{"compound": "Cl substituting for Si at the Σ9 (221)[1-10] symmetric tilt grain boundary in fluorite CoSi2", "system": "substituting on the most compressed Si site, one solute atom per 1.27 nm²", "method": "DFT (r2SCAN)", "remark": "not checked against measurements", "ΔE_seg from a substitutional site in bulk CoSi2 (negative = attractive) [eV]": -0.15}
{"compound": "intermediate in the aqueous cleavage of the Sn-O bond of Sn(OH)3-OGa(OH)2(H2O) (a cluster model of an oxide of In, Ga, Zn or Sn, such as IGZO or ITO) by HF2⁻", "system": "3 further explicit waters, etchant at 1 mol/L, a path on which the metal first binds the new group; at this point: with the bond whole and a new group other than water on the metal", "method": "B3LYP-D4/C-PCM", "distance between the central Sn and the leaving O [Å]": 2.160, "Sn–F bond distance (new bond) [Å]": 2.024, "bond angle between the newly attached and departing groups [degrees]": 170}
{"compound": "3C-SiC", "space_group": "F-43m", "system": "B on C's site, 3C polytype, charge 0, spin 1/2, about C1 symmetry, nucleus: C with 4 Si at 1.88 to 1.90 Å, 3.12 Å from the atom with the most spin", "method": "r²SCAN on HSE06 geometries", "remark": "in a test radical the isotropic part was over 25% off the all-electron value", "carbon-13 contact hyperfine coupling [MHz]": 15.9, "b(¹³C) (where A∥ = a + 2b) [MHz]": 6.56}
{"compound": "one Pt atom on free-standing monolayer GaS with one S vacancy in the upper face", "method": "r²SCAN+rVV10", "remark": "this method missed its lab check; the path crosses beside the opening", "relative energy of the permeation transition state (reference: isolated atom) [eV]": -2.95, "ETS for penetration vs. bulk Pt [eV]": 3.16, "energy at the through-sheet saddle point with respect to an adatom on the defect-free sheet [eV]": 0.66}
{"compound": "2H-AlN", "method": "r²SCAN + 3- and 4-phonon and isotope scattering", "remark": "not checked against measurements", "⟨τph⁻¹⟩ (2 THz, 300 K) [ns⁻¹]": 3.3, "⟨τph⁻¹⟩ (3 THz, 300 K) [ns⁻¹]": 7.0, "⟨τph⁻¹⟩ (4 THz, 300 K) [ns⁻¹]": 13, "⟨τph⁻¹⟩ (6 THz, 300 K) [ns⁻¹]": 32, "⟨τph⁻¹⟩ (8 THz, 300 K) [ns⁻¹]": 63, "⟨τph⁻¹⟩ (12 THz, 300 K) [ns⁻¹]": 150}
{"compound": "intermediate in the aqueous cleavage of the Si-F bond of Si(SiH3)3-F (a cluster model of silicon after a halogen's etch) by OH⁻", "system": "4 further explicit waters, etchant at 1 mol/L, associative path; at this point: adduct", "method": "B3LYP-D4/C-PCM", "distance between the central Si and the leaving F [Å]": 1.836, "Si–O bond distance (new bond) [Å]": 1.704, "bond angle between the newly attached and departing groups [degrees]": 88}
{"compound": "dissociative ionization of gas-phase ZrBr4 by electron impact to give ZrBr3⁺ + Br + 2e⁻", "method": "CCSD(T)//ωB97X-D3(BJ)", "remark": "not checked against measurements", "thermochemical threshold at 0 K [eV]": 11.89}
{"compound": "isolated Mo adatom on Ru(0001) with 25% Pb in the top layer", "method": "DFT (PBEsol)", "remark": "the adatom is metastable, as it's lower once it enters or rearranges the surface; the added element's arrangement is assumed", "nearest-neighbor Ru distance at the lowest-energy site [Å]": 2.33, "adsorption height at the most stable site, measured from the clean surface's topmost atom [Å]": 0.73, "Bader charge in the ground-state adsorption site [e]": 0.37, "adatom local spin magnetic moment, magnitude, by Hirshfeld analysis at the energetically most favourable site [Bohr magnetons]": 0.00}
{"compound": "GaAs", "space_group": "F-43m", "system": "Mn on Ga's site at the As core of the 30° Shockley partial, Burgers vector 1/6⟨112⟩, line along ⟨110⟩, glide plane (111), core structure: glide set, with its core atoms paired along the line, one defect per 16.0 Å of line", "method": "DFT (r2SCAN)", "distance between manganese and its closest atom in the bulk, charge -1 [Å]": 2.49, "Löwdin charge of Mn in the bulk, charge state -1 [e]": 1.06, "m_Hirshfeld(Mn) in the bulk, q = -1 [Bohr magnetons]": 4.35}
{"compound": "gas-phase reaction AlI3 + HF → AlFI2 + HI", "method": "transition-state theory on ωB97M(2)//PBE0-D3(BJ)", "remark": "not checked against measurements; the reactants first form a complex; the barrier from the reactants' complex may be much higher", "common logarithm of the pseudo-unimolecular rate constant in s⁻¹ at 200 °C with the co-reactant at 100 Pa": 5.4, "common logarithm of the pseudo-unimolecular rate constant in s⁻¹ at 300 °C with the co-reactant at 100 Pa": 5.0, "common logarithm of the pseudo-unimolecular rate constant in s⁻¹ at 400 °C with the co-reactant at 100 Pa": 4.8}
{"compound": "quartz (SiO2)", "space_group": "P3_221", "system": "Fe diffusing interstitially, path: the lowest for long-range travel along one line, charge +1", "method": "hybrid DFT (HSE06)", "remark": "not checked against measurements", "migration barrier [eV]": 0.11, "migration volume (positive if pressure raises the barrier) [Å³]": -5.2}
{"compound": "the aqueous cleavage of the Ge-O bond of Ge(OH)F2-OGe(OH)3 (a cluster model of GeO2) by HF", "system": "3 further explicit waters, etchant at 1 mol/L, associative path", "method": "ωB97M-V/SMD//B3LYP-D4", "remark": "this method missed its lab check", "gas-phase ΔEel part of the activation Gibbs energy at 25 °C [kJ mol⁻¹]": 10.8, "continuum solvation term of the activation Gibbs energy ΔG‡ at 25 °C [kJ mol⁻¹]": 30.8, "ΔZPE term of the free-energy barrier ΔG‡ at 25 °C [kJ mol⁻¹]": -1.1, "thermal enthalpy correction to ΔG‡ (excluding ZPE) at 25 °C [kJ mol⁻¹]": -2.8, "contribution of the entropy of activation to ΔG‡ at 25 °C (−TΔS‡) [kJ mol⁻¹]": 4.9}
{"compound": "gas-phase ion-pair formation e⁻ + InMe(O2CH) → In(O2CH)⁺ + CH3⁻ + e⁻", "method": "r²SCAN-D4//ωB97X-D3(BJ)", "remark": "not checked against measurements", "thermochemical threshold at 0 K [eV]": 9.76}
{"compound": "surface reaction CHC(O)CH2O* + O* ⟶ CHC(O)CHO* + OH* on the Cu(111) slab", "method": "rev-vdW-DF2", "transition-state C–H bond length for the bond being broken [Å]": 1.31, "dTS(H-O), forming bond [Å]": 1.33, "absolute value of the transition-state imaginary frequency, frozen slab [cm-1]": 1308, "net atomic Bader charges summed over the adsorbate in the transition state [e]": -1.95, "ZPE difference between transition state and initial state [eV]": -0.18}
{"compound": "Si2ON2", "space_group": "Cmc21", "system": "Ir on Si's site", "method": "DFT (r2SCAN)", "remark": "the spin is unsure", "unpaired-electron count n_unp at a net charge of +2": 1, "unpaired-electron count n_unp at a net charge of +1": 0.0, "unpaired-electron count n_unp at a net charge of 0": 1, "unpaired-electron count n_unp at a net charge of -2": 1, "unpaired-electron count n_unp at a net charge of -3": 2, "unpaired-electron count n_unp at a net charge of -4": 1}
{"compound": "gas-phase reaction Ir(iPr-amd)(C2H4)2 → Ir(C2H4)2 + iPr-amd", "system": "iPr-amd: N,N'-diisopropylacetamidinato", "method": "ωB97M(2)//PBE0-D3(BJ)", "remark": "not checked against measurements; far from the other functionals", "BDE_298 [kJ mol⁻¹]": 367.3}
{"compound": "amorphous InGaZnO4 with 6.9×10¹⁴ OH/cm²", "system": "reaction [C6H6N]* + MoO2Cl2 → Cl* + [C6H6N]MoO2Cl at a full inhibitor layer of aniline (bound by aniline + OH* → C6H6N* + H2O; 4.3 per nm²), less one molecule per cell,, 1.16 nm² cell", "method": "r²SCAN+rVV10", "remark": "not checked against measurements; in the adsorbed product the ligand only bridges to the surface; one patch of a glass that a learned potential made; the slab has a lower form", "ΔEr for forming the adsorbed products from the non-interacting reactants [eV]": -0.68}
{"compound": "CH2NC* decomposition to CH2* and CN* over the N-terminated (10-11) facet of epsilon-TaN", "method": "harmonic transition-state theory on rev-vdW-DF2", "remark": "this method missed its lab check on barriers", "log10(kf/s⁻¹) at 200 °C": 3.8, "log10(kf/s⁻¹) at 300 °C": 5.5, "log10(kf/s⁻¹) at 400 °C": 6.7, "base-10 logarithm of the per-site reverse rate constant in s⁻¹ at 300 °C and unit coverages": -3.4}
{"compound": "wurtzite AlN with 4.17% B on the cation sublattice", "system": "(0001) film at +3% biaxial strain, one quasi-random Al46B2N48 cell", "method": "DFT (r2SCAN)", "remark": "not checked against measurements", "longitudinal wave velocity along the c axis at constant electric displacement [km/s]": 10.57}
{"compound": "wurtzite AlN with Ga on 33.3% of the cation sites", "system": "stress-free, one quasi-random Al32Ga16N48 cell, uniform polarization reversal through the layered hexagonal structure", "method": "r²SCAN+rVV10", "remark": "not checked against measurements", "switching barrier Eb [meV per formula unit]": 347.7, "energy offset of the reversed-polarization state from the starting state, without dopant migration [meV per formula unit]": 0.0}
{"compound": "HfO2 on (001)-oriented Si", "system": "O atom (bonded to 2 Si at 1.62 to 1.70 Å with an angle of 165°; 1.7 Å from the defect's centre; 0.1 Å into the Si from the interface) at a Si dangling bond (backed by two Si and one O) (charge -1; 0.3 Å into the Si from the interface) in a stack", "method": "PBEsol ΔSCF on HSE06 geometries", "remark": "atoms' shifts narrowly missed their lab check; one small model of the interface", "XPS binding-energy shift of O 1s from the same atom's defect-free value [eV]": -0.77, "contribution of initial-state effects to the oxygen 1s XPS shift compared with the same atom without the defect [eV]": -0.53, "final-state (screening) contribution to the O 1s binding energy shift relative to the same atom in the defect-free structure [eV]": -0.24}
{"compound": "an isolated pair of neutral Si atoms", "system": "lowest electronic state found, head-on collision, by centre-of-mass energy", "method": "scalar-relativistic Hartree-Fock", "remark": "not checked against measurements", "apsis of the collision at 1 eV [Å]": 1.752, "apsis of the collision at 3 eV [Å]": 1.646, "apsis of the collision at 10 eV [Å]": 1.430, "apsis of the collision at 30 eV [Å]": 1.162, "apsis of the collision at 100 eV [Å]": 0.841, "apsis of the collision at 300 eV [Å]": 0.608}
{"compound": "aqueous conversion of [Ge(OH)(H2O)3]⁺ (seesaw, singlet) to [Ge(OH)(H2O)2]⁺ (trigonal pyramidal, singlet)", "system": "balanced by liquid water", "method": "LC-ωPBE-D3(BJ)/SMD//B3LYP-D4 with no outer waters", "remark": "not checked against measurements", "change in standard Gibbs free energy at 25 °C [kJ mol⁻¹]": -12.3}
{"compound": "BPSG oxide with atomic ratios B/Si = 3/14 and P/Si = 2/14 (simulation cell Si28B6P4O75)", "system": "reaction P=O + H2O → P(OH)-OH of one molecule with one P=O bond, at one 1.45 Å bond picked as typical, with the attacked P bonded to O at 1.45, O at 1.56, O at 1.57 and O at 1.61 Å, and the double bond's O to 1 P, in the product", "method": "r²SCAN+rVV10", "remark": "the glass is a bond-switching model", "distance from the attacked P to the double bond's O [Å]": 1.60, "separation between the P under attack and the incoming molecule's O [Å]": 1.64, "d(O_molecule–H_transferred) [Å]": 2.04, "distance from the double bond's O to the transferred H [Å]": 0.98}
{"compound": "HCO(ads) → CO(ads) + H(ads) on Ni-terminated δ-Ni2Si(100) (axes b < a < c)", "method": "optB88-vdW//rev-vdW-DF2", "remark": "not checked against measurements", "reaction energy relative to isolated adsorbed species, without coadsorbate interactions [eV]": -0.75}
{"compound": "Rh(CH3)(CO)2/Rh(211)", "method": "rev-vdW-DF2", "shortest rhodium-rhodium bond from adsorbate to surface [Å]": 2.66, "nearest surface Rh distance from adsorbate C [Å]": 2.00, "maximum Rh–C bond distance in the adsorbate [Å]": 2.37, "maximum C–H bond distance in the adsorbate [Å]": 1.15, "length of the Rh–H bond in the adsorbed state [Å]": 1.93, "length of the C–O bond in the adsorbed state [Å]": 1.18}
{"compound": "isolated Li⁰–Br⁰ atom pair", "system": "lowest electronic state found, classical scattering by the repulsive part of the potential, by centre-of-mass energy", "method": "scalar-relativistic CCSD(T)", "remark": "not checked against measurements", "momentum-transfer cross section at 100 eV [Å²]": 1.87, "momentum-transfer cross section at 300 eV [Å²]": 0.938, "momentum-transfer cross section at 1000 eV [Å²]": 0.376}
{"compound": "interstitial hydrogen near the SiO2/Si(110) heterointerface", "system": "0.2 Å into the Si from interface 1, bonded to 1 Si at charge +1, bonded to 1 Si at charge -1", "method": "TASK", "remark": "one site in one model; its depth differs with its charge; the same calculation in HSE06 missed its lab check", "energy of the +1/-1 charge transition level above the valence-band maximum of silicon [eV]": 0.70}
{"compound": "diamond cubic Si", "space_group": "Fd-3m", "system": "B substitutional (BSi), charge -1, no free-carrier scattering, 1e20 defects/cm³", "method": "PBEsol (partly with r²SCAN force constants) + T-matrix and Boltzmann transport", "remark": "the same calculation in r2SCAN missed its lab check on dopants that give free carriers", "average phonon-defect relaxation rate 1/τ at 1 THz, force-constant change only [ns⁻¹]": 0.0075, "average phonon-defect relaxation rate 1/τ at 1.5 THz, force-constant change only [ns⁻¹]": 0.047, "average phonon-defect relaxation rate 1/τ at 2 THz, force-constant change only [ns⁻¹]": 0.20, "average phonon-defect relaxation rate 1/τ at 3 THz, force-constant change only [ns⁻¹]": 3.9, "average phonon-defect relaxation rate 1/τ at 4 THz, force-constant change only [ns⁻¹]": 32, "average phonon-defect relaxation rate 1/τ at 6 THz, force-constant change only [ns⁻¹]": 79}
{"compound": "Sr3Hf2O7 in the Ruddlesden-Popper structure", "system": "(001) film at 0% biaxial strain, space group Cmc21", "method": "DFT (LDA)", "remark": "not checked against measurements", "elastic strain energy relative to the stress-free state [meV per formula unit]": 0.0, "mean in-plane stress (positive for tension) [GPa]": 0.0}
{"compound": "H3 Ni1 Zr1", "space_group": "Cmcm", "system": "r2SCAN structure, axes a < c < b", "method": "hybrid DFT (HSE06)", "ballistic conductance per unit area across the (001) plane [×10¹⁵ S/m²]": 0.451, "ballistic conductance per unit area across the (100) plane [×10¹⁵ S/m²]": 0.575, "ballistic conductance per unit area across the (010) plane [×10¹⁵ S/m²]": 0.430, "ballistic conductance per unit area across the (110) plane [×10¹⁵ S/m²]": 0.571, "ballistic conductance per unit area across the (101) plane [×10¹⁵ S/m²]": 0.565, "ballistic conductance per unit area across the (011) plane [×10¹⁵ S/m²]": 0.445}
{"compound": "reaction HF + In(OH)2(OInF2(H2O))(H2O) → InF3(H2O) + In(OH)3(H2O) in water", "system": "undissociated molecules at 1 mol/L in pure water, no explicit solvent", "method": "DLPNO-CCSD(T)/CBS//B3LYP-D4 plus ωB97M-V/SMD solvation", "remark": "checked against only a few measurements; the continuum hydrates HF too weakly", "ΔrG(25 °C) [kJ mol⁻¹]": 10.3}